Q: What does BEEF-vdW give for the nickel boride Ni₂B in I4/mcm?
A: The electronic density of states near the Fermi level (within about 0.4 eV) is 0.671 states/eV per atom.

Q: What does r2SCAN meta-GGA give for the point defect Sb_Sn (10-fold site) in In-Au-Pd-Sn compound In₃Au₃PdSn₂ in P3m1 (1 in 8)?
A: The electronic density of states near the Fermi level (within about 0.4 eV) is 0.347 states/eV per atom.

Q: What does HSE06+D3(BJ) give for TaZrSe₂Te₂ in P3̄m1?
A: The electronic density of states near the Fermi level (within about 0.4 eV) is 0.327 states/eV per atom.

Q: What does r2SCAN meta-GGA give for the point defect Zn_Mn in L21 AlCo₂Mn (1 in 8)?
A: The electronic density of states near the Fermi level (within about 0.4 eV) is 0.717 states/eV per atom, the DOS spin polarization near EF is 3.48 %, the net spin magnetic moment per cell is 33.18 μ_B and the maximum site-projected spin moment is 3.066 μ_B.

Q: What does r2SCAN+SOC give for Cu substituting for Ru in Ru3Pt in P63/mmc (1 in 18)?
A: The electronic density of states near the Fermi level (within about 0.4 eV) is 1.052 states/eV per atom.

Q: What does rMS-RPBEl give for the Lu-Pd-Cu compound Lu₂PdCu in Pmc2₁?
A: The electronic density of states near the Fermi level (within about 0.4 eV) is 0.597 states/eV per atom.

Q: What does HSE06 hybrid DFT give for the La-Pd-Ga compound LaPdGa in P6̄m2?
A: The electronic density of states near the Fermi level (within about 0.4 eV) is 0.615 states/eV per atom.

Q: What does SG4 give for the neutral point defect Vac_Zn (site 2 of 4) in Y-Pd-Zn compound YPd₄Zn₈ in C2/m (26-atom cell)?
A: The electronic density of states near the Fermi level (within about 0.4 eV) is 0.437 states/eV per atom.

Task: estimate the HSE06 hybrid DFT result for the neutral point defect Vac_P in hafnium nickel phosphide HfNiP in Pnma (24-atom cell).
Answer: electronic density of states near the Fermi level (within about 0.4 eV) 0.368 states/eV per atom

Q: What does optB86b-vdW give for the point defect Hf_Nb in niobium nitride Nb₄N₅ in I4/m (6.25% Hf)?
A: The electronic density of states near the Fermi level (within about 0.4 eV) is 0.229 states/eV per atom.

Q: What does DFT-LDA give for a neutral Zr interstitial in Y2ZrP3 in I4/mmm (30-atom cell) (remark: doubtful: the average over energy may be far from the value at the Fermi level itself, and can even change the other way)?
A: The electronic density of states near the Fermi level (within about 0.4 eV) is 0.327 states/eV per atom.

Task: estimate the TM result for TaIr17Al54 in R3m.
Answer: electronic density of states near the Fermi level (within about 0.4 eV) 0.218 states/eV per atom

Task: estimate the r2SCAN meta-GGA result for the neutral point defect Vac_C in HfCo₂CSi in Cmcm (30-atom cell).
Answer: electronic density of states near the Fermi level (within about 0.4 eV) 0.643 states/eV per atom

Task: estimate the r2SCAN+rVV10 result for the Ca-Ag-Ga compound CaAg₂Ga in Pnma.
Answer: electronic density of states near the Fermi level (within about 0.4 eV) 0.333 states/eV per atom

Q: What does vdW-DF-cx give for the neutral point defect Nbᵢ in potassium barium niobium oxide KBa₃Nb₄O₁₂ in P4/mmm (40-atom cell)?
A: The electronic density of states near the Fermi level (within about 0.4 eV) is 0.303 states/eV per atom.

Q: What does DFT (PBEsol) give for the neutral point defect Mgᵢ in Mg-Pd-Sn compound Mg₄Pd₂Sn₅ in P2/m (33-atom cell)?
A: The electronic density of states near the Fermi level (within about 0.4 eV) is 0.405 states/eV per atom.

Task: estimate the DFT-LDA result for the point defect Re_Y in yttrium silicide YSi₂ in P6/mmm (12.5% Re).
Answer: electronic density of states near the Fermi level (within about 0.4 eV) 0.416 states/eV per atom

Q: What does DFT (PBEsol) give for Si substituting for Al in Ti2MnPt2CuAl2 in P-4m2 (1 in 8)?
A: The electronic density of states near the Fermi level (within about 0.4 eV) is 0.641 states/eV per atom.

Task: estimate the r2SCAN meta-GGA result for Mn substituting for Co (site 3 of 3) in Co3NiCu3 in R3m (16.7% Mn).
Answer: electronic density of states near the Fermi level (within about 0.4 eV) 0.738 states/eV per atom, DOS spin polarization near EF -59.06 %, net spin magnetic moment per cell 13.25 μ_B and maximum site-projected spin moment 2.997 μ_B

Task: estimate the DFT-LDA result for the niobium aluminum carbide Nb₄AlC₃ in P6₃/mmc.
Answer: electronic density of states near the Fermi level (within about 0.4 eV) 0.320 states/eV per atom

Q: What does HSE06+D3(BJ) give for Ta substituting for Nb in NbTe5 in Cmcm (1 in 6) (remark: doubtful: the cells may differ in a second way, such as a distortion that only some of them made, so their differences needn't come from the stated change)?
A: The electronic density of states near the Fermi level (within about 0.4 eV) is 0.309 states/eV per atom.

Q: What does AM05 give for WC-type MoN?
A: The electronic density of states near the Fermi level (within about 0.4 eV) is 0.556 states/eV per atom.

Task: estimate the mBEEF result for the tantalum aluminum carbide Ta₂AlC in R3m.
Answer: electronic density of states near the Fermi level (within about 0.4 eV) 0.301 states/eV per atom

Q: What does HSE06 hybrid DFT give for the titanium telluride Ti₃Te₅ in P1̄?
A: The electronic density of states near the Fermi level (within about 0.4 eV) is 0.475 states/eV per atom.